Computed values

Formula & Space group & System & Method & Remark & Result \\
\hline
a-In–Ga–Zn–O with cation ratio In:Ga:Zn = 1:3:2 & - & Zn atom (bonded to 4 O; to 5 O without the defect; 1.72 Å from the defect) at an O vacancy (charge +2; the missing O was bonded to 1 In, 1 Ga and 1 Zn; nearest metals Zn at 1.7 Å, Ga at 2.0 Å, In at 2.3 Å, Ga at 2.6 Å and Ga at 2.8 Å) & LAK on r²SCAN geometries & such values missed their lab check; a learned potential made the glass & ⁶⁷Zn NQCC (C_Q) -18.2 MHz \\
single Cu atom on freestanding 1H-phase MoSe$_2$ monolayer with both Se atoms removed from each of two neighbouring columns & - & where the adatom comes to rest & r²SCAN+rVV10 & this method missed its lab check & normal distance to the central plane of the 2D layer 1.41 Å \\
Al monovacancy on the Sc termination of C15-type Al$_2$Sc(100) & - & ideal surface with the energetically preferred termination & PBEsol & the same calculation in r2SCAN missed its lab check on pure metals' adatoms; its lowest form is Sc vacancy plus Sc on Al's site; this ideal face wouldn't be stable in equilibrium & activation energy for migration along the faster of two orthogonal surface axes 1.16 eV; activation energy of diffusion, formation plus migration (along the faster of two perpendicular surface axes, stoichiometric crystal at 300 °C) 1.68 eV; migration barrier counted from the lowest metastable state on its path (along the faster of two perpendicular surface axes) 0.78 eV; activation energy for migration along the slower of two orthogonal surface axes 1.93 eV; activation energy of diffusion, formation plus migration (along the slower of two perpendicular surface axes, stoichiometric crystal at 300 °C) 2.45 eV; migration barrier counted from the lowest metastable state on its path (along the slower of two perpendicular surface axes) 1.55 eV \\
clean Ge(100)-p(2×2) with buckled dimers & - & one impact of a neutral 25 eV Ar atom, incident along the normal, on a line that passes 0.78 Å from Ge 3.0 Å below the top and 1.28 Å from Ge 4.4 Å below the top, slab at 0 K & r²SCAN molecular dynamics & not checked against measurements; one trajectory, not a mean & kinetic energy retained by the reflected argon 6.47 eV; Ar energy retention on reflection 25.9 %; θ$_f$ (scattered Ar, from normal) 24 degrees; total scattering angle of reflected Ar with respect to the incident beam direction 156 degrees \\
amorphous In-Ga-Zn oxide (In:Ga:Zn = 2:2:1) & - & O atom (bonded to 2 In and 1 Zn at 1.88 to 2.15 Å), defect-free, quenched sample 7 & r²SCAN with semicore states & such values missed their lab check; a learned potential made the glass & ¹⁷O NMR quadrupolar coupling parameter C_Q 3.76 MHz \\
α-Sb$_2$Te$_3$ & - & Ti dopant on a Sb site (TiSb), atoms exchanged with reservoirs of the pure elements & r²SCAN+rVV10 with HSE06 band edges & an unsure finite-size correction; not checked against measurements & formation energy with the Fermi level at midgap -1.51 eV; q minimizing the formation energy E$_f$(q) at E$_F$ = E$_g$/2 above the VBM 1 e \\
B-doped silica glass with B/Si = 4/15 (simulated as Si$_{30}$B$_8$O$_{72}$) & - & reaction Si-O + H2O → Si-OH + H-O of one molecule with one Si-O bond, for one 1.62 Å Si–O bond chosen for its low-energy transition state, attacked Si coordinated by 4 O, leaving O by 2 Si, Si–O–Si angle 149° & r²SCAN on r²SCAN+rVV10 geometries & not checked against measurements; the glass is a bond-switching model & energy of the pre-reaction complex relative to the gas-phase molecule and the bare glass -0.01 eV \\
amorphous Al$_2$O$_3$ surface bearing 7.2 OH groups per nm² & - & MoOCl4 adsorbed on a full inhibitor layer of aniline (bound by aniline + OH* → C6H6N* + H2O; 4.5 per nm²), less one molecule per cell,, 10 Pa gas pressure, 1.11 nm² cell & transition-state theory on rev-vdW-DF2//r²SCAN+rVV10 & not checked against measurements; one patch of a glass that a learned potential made; the slab has a lower form; with estimated vibrations & log10 θ$_{eq}$ of the intact molecule at 400 °C, neglecting reactions -6.9 \\
HCOOH adsorbed on bare α-quartz SiO2(0001), closed by siloxane bridges & - & coverage 0.70 per nm², intact & r²SCAN+rVV10 & - & closest nonbonded contact between adsorbate H and surface O 2.33 Å; largest change in C-O bond length on adsorption -0.007 Å; largest change in O-H bond length on adsorption 0.003 Å; largest change in C-H bond length on adsorption 0.001 Å \\
polar o-phase (Pca21) ZrO$_2$ (001) film with 8 layers of metal ions and vacuum on both sides & - & polar axis c, each side gains 2 H$_2$O for every 27 Å² cell, face names follow the film's polarization when cut & r²SCAN+rVV10 & not checked against measurements & energy of the parent bulk crystal relative to the bulk monoclinic (P21/c) phase 34.8 meV per cation \\
N occupying the oxygen site in amorphous 3:1:1 In-Ga-Zn oxide & - & O site coordinated by one Ga (1.86 Å), one Zn (2.06 Å) and two In (2.34, 2.48 Å) in the pristine host, Fermi level at CBM, relative to ½N$_2$ and ½O$_2$ & HISS & a learned potential made the glass; not checked against measurements, and a related check on crystals missed; one site in one model & formation energy in charge state +1 5.28 eV; formation energy in charge state -1 3.88 eV \\
Mo_Al substitutional defect at the (101) symmetric [010]-tilt grain boundary in θ-CuAl$_2$ & - & substitutional at the most compressed Al site, one solute per 0.92 nm² & r²SCAN & not checked against measurements; a lower structure of the clean boundary exists & impurity segregation energy with respect to a substitutional lattice site in bulk CuAl$_2$ (negative if bound) 0.39 eV \\
a-In–Ga–Zn–O with cation ratio In:Ga:Zn = 1:2:1 & - & O atom (bonded to 1 Ga and 2 Zn; 3.36 Å from the defect) at an O vacancy holding one H (charge +1; as H on metal; the missing O was bonded to 1 Ga and 3 Zn; nearest metals Zn at 1.7 Å, Zn at 1.9 Å, Zn at 2.1 Å, Ga at 2.7 Å and In at 3.5 Å) & LAK on r²SCAN geometries & such values missed their lab check; a learned potential made the glass & ¹⁷O NMR quadrupolar coupling parameter C_Q 3.16 MHz \\
amorphous In-Ga-Zn oxide (In:Ga:Zn = 3:1:2) & - & H atom (neighbours In at 1.85 Å (which has 5 O), In at 1.93 Å (4 O); nearest O at 2.67 and 2.91 Å) at an O vacancy holding one H (charge -1; as H on metal; the missing O was bonded to 4 In; nearest metals In at 1.9 Å, In at 2.0 Å, In at 2.3 Å, In at 2.3 Å and Ga at 3.5 Å) & r²SCAN & such values missed their lab check, which had only other elements; a learned potential made the glass; metals trap two of the electrons, and in HSE06 such forms are almost never as stable as charge +1 & ²H quadrupole coupling constant C_Q 0.064 MHz; η$_Q$ 0.13 \\
AlCl3 on an otherwise clean Pt(111) surface & - & 0.94 intact molecules per nm² & vdW-DF2 & - & shortest Al(adsorbate)-Pt(surface) bond length 2.46 Å \\
Os & P6$_3$/mmc & freestanding 2.38-nm-thick (0001)-oriented thin film, 11 ML thick & PBEsol on rescaled r²SCAN geometries & not checked against measurements & energy per atom relative to the bulk crystal at 0 K 0.248 eV atom⁻¹; excess energy per unit nominal surface area at 0 K 3.38 J m-2 \\
SiH$_2$I$_2$(ads) → SiHI$_2$(ads) + H(ads) on NiSi(010) (Ni/Si termination, b < a < c) & - & - & harmonic transition-state theory on rev-vdW-DF2 & this method missed its lab check on barriers; a bond is so stretched that an adsorbate may be little more than its pieces & log10 of the site-normalized backward rate constant in s⁻¹ at unit coverages, 300 °C 6.6 \\
Ir(111) with one fcc-bound O atom per four top-layer Ir atoms (2×2 periodicity) & - & Cl atom (in Cl5W; bonded to W; Cl-W 2.25 Å; one of 2 alike) of reacted WCl6 (split into Cl5W (on Ir and O) and Cl (on Ir)), surface coverage 0.98 nm⁻² & r²SCAN ΔSCF on r²SCAN+rVV10 geometries & not checked against measurements; other products may be lower & Cl 2p3/2 BE shift (after adding the work function of the surface without adsorbates, reference: Cl attached to W in WCl$_6$ vapor) -1.99 eV; Cl 2p3/2 CLS in the initial-state approximation, relative to Cl bonded to W in gas-phase WCl$_6$, after addition of the adsorbate-free slab's work function 0.14 eV; Cl 2p3/2 final-state shift (screening part only) vs. W-bonded Cl in WCl$_6$(g), after adding the adsorbate-free surface work function -2.13 eV \\
gas-phase reaction Rh(Me-amd)(cod) + H2 → RhH(cod) + HMe-amd & - & Me-amd: N,N'-dimethylacetamidinato, cod: 1,5-cyclooctadiene & transition-state theory on PBE0-D3(BJ) & not checked against measurements; the saddle lies below the separated products; oxidative addition wasn't searched & log10 of the pseudo-first-order rate constant in s⁻¹ at 100 Pa of co-reactant and 200 °C -3.7; log10 of the pseudo-first-order rate constant in s⁻¹ at 100 Pa of co-reactant and 300 °C -2.1; log10 of the pseudo-first-order rate constant in s⁻¹ at 100 Pa of co-reactant and 400 °C -1.3 \\
Hf2 Si1 & I4/mcm & jump of one matrix hafnium atom into an adjacent vacant hafnium site, d = 3.3 Å, Δ(x, y, z) = (-0.31, 0, -0.5) in fractional coordinates & PBEsol & not checked against measurements & migration energy E$_m$ 3.05 eV \\
an extra Bi atom in amorphous Si3N4 & - & charge +1, Fermi level at mid-gap, mean over cells' lowest sites & HSE06 on r²SCAN geometries & not checked against measurements; a learned potential made the glass; the guest binds to a flaw of the glass in some cells & formation energy with μ_Bi set to the energy of an isolated Bi atom 1.33 eV \\
5-layer stack of WS2 in AbA CaC AbA BcB CaC stacking & - & stacking sequence read from the bottom up, capital letters denote anions & r²SCAN+rVV10 & - & fixed lattice constant (a = a$_{monolayer}$) 3.173 Å; electrostatic potential difference (vacuum above minus vacuum below) -110.4 mV; vertical 2D polarization (up is positive) -0.978 pC/m \\
reaction Mo(CH2CCH2)Cp(CO)2* → MoCp(CO)2* + CH2CCH2* on Mo(111) & - & - & rev-vdW-DF2 & this method missed its lab check & activation energy from the adsorbed reactant 0.68 eV \\
c-BP & - & Sn dopant on a P site (SnP) & HSE06 & not checked against measurements & zero-phonon transition energy for electron capture by the q = 0 defect 1.50 eV \\
β-Ta$_2$H & - & structure optimized with r2SCAN, axes chosen so that c > b > a & HSE06 & - & ρλ along the a axis at constant λ 8.27 ×10⁻¹⁶ Ω m²; ρλ along the b axis at constant λ 10.1 ×10⁻¹⁶ Ω m²; ρλ along the c axis at constant λ 10.2 ×10⁻¹⁶ Ω m²; resistivity × mean free path (constant MFP, based on direction-averaged conductivity) 9.45 ×10⁻¹⁶ Ω m² \\
hydroxylated β-Ga$_2$O$_3$(010) surface with 5.8 terminal and 5.8 bridging OH groups per nm² & - & band of the O-H stretch of hydrogen-bonded OH bonded to two Ga (the 2nd highest in wavenumber of 4 such; 2 modes per cell), cell area 1.4 nm² & rev-vdW-DF2 & such values missed their lab check in r2SCAN+rVV10 & intensity-weighted harmonic frequency ΣI_iω_i/ΣI_i 3122 cm-1 \\
bare a-InGaZnO$_4$ & - & C atom (in C4H10In; bonded to 3 H and C; one of 2 alike) of reacted InEt3 (split into C4H10In (on O) and C2H5 (on In)), surface coverage 0.86 nm⁻² & r²SCAN ΔSCF on r²SCAN+rVV10 geometries & its lab check passed, but had no case like this; one small patch, and a learned potential made the glass; other products may be lower & C 1s core-electron binding energy (CEBE) from the adsorbate-free substrate's vacuum level on a scale anchored to one measured line 290.60 eV \\
isolated Al⁰–Al⁰ atom pair & - & unrestricted formalism, lowest electronic state obtained & scalar-relativistic r²SCAN & - & ⟨S²⟩ value at R = 0.1 Å 2.00; ⟨S²⟩ value at R = 0.125 Å 2.00; ⟨S²⟩ value at R = 0.15 Å 2.00; ⟨S²⟩ value at R = 0.2 Å 0.00; ⟨S²⟩ value at R = 0.25 Å 0.00; ⟨S²⟩ value at R = 0.3 Å 0.00 \\
C1 Ta2 & P-3m1 & Cu dopant on a C site (CuC) & RPBE on r²SCAN geometries & not checked against measurements & E$_{sol}$(Cu), μ_Cu = E$_{bulk}$(Cu), μ$_C$ = E(diamond) 5.84 eV \\
the reaction Rh(C2H4)2(Cp)* → Rh(cyclo[CCHCHCHCH])(C2H4)2* + H* on Rh(111) & - & - & rev-vdW-DF2 & this method puts whole depositions too far uphill & energy change of the surface reaction, each species adsorbed on its own -1.73 eV \\
tetragonal (P42/nmc) ZrO2 with Gd on 6.25% of the cation sites, Ce on 3.12% of the cation sites and compensating vacancies on 1.56% of the O sites & - & stress-free, one quasi-random Zr29Gd2CeO63 cell & r²SCAN & the same calculation in r2SCAN+rVV10 missed its lab check & mean static relative permittivity at constant strain 45.0; smallest principal value of ε$_r$^S (static) 22.5; intermediate principal value of the clamped static dielectric tensor 54.0; maximum principal value of the clamped static dielectric tensor (constant strain) 58.6 \\
SiHBr$_3$ adsorbate on Mo$_3$Si(110), Si-terminated & - & - & RPBE//rev-vdW-DF2 & the same calculation in rev-vdW-DF2 missed its lab check; some starts fell apart, so it may be short-lived & adsorption energy E$_{ads}$ (negative = bound) 0.36 eV; E$_{form}$ (ref. HBr(g), SiH$_4$(g), H$_2$(g)) -1.70 eV \\